Calculated properties

InGa2P3 (Imm2) was studied in WC, where its calculated Eg equals 1.17 eV.